Computed values

Formula	Space group	System	Method	Result
ZrTiAg	-	slab model of the (100) surface, ~9 Å thick	DFT (LDA)	work function 3.27 eV
tetragonal Fe3Al4	I4/mmm	-	PBEsol+DMFT	largest lasting moment of a d shell in the paramagnet 1.119 μB; largest instantaneous moment of a d shell 1.980 μB; mass enhancement of the quasiparticles 2.709
Ba2Ir2BGe2	C2/m	(010) surface, 10.7 Å film	DFT-PBEsol	work function 3.52 eV
orthorhombic La3InGa	Fmmm	-	LDA (VWN)	calculated band gap 0.00 eV